Computed values

| Compound | Space group | Functional | Calculated least direct gap [eV] | experiment |
|---|---|---|---|---|
| stannite Cu2MnSnS4 | I-42m | r2SCAN | 0.50 | band gap 1.59 eV (stannite, direct) |